amorphous HfO2 surface with an OH density of 6.7 nm⁻², reaction HfCl4 → HfCl3* + Cl* at a full inhibitor layer of FC6H4NH2 (bound by FC6H4NH2 + OH* → C6H5NF* + H2O; 3.3 per nm²), cell footprint 1.19 nm²
functional: ωB97M-V//r²SCAN+rVV10
remark: not checked against measurements; one patch of a glass that a learned potential made
reaction energy (from the separated reactants to the adsorbed products): -2.13 eV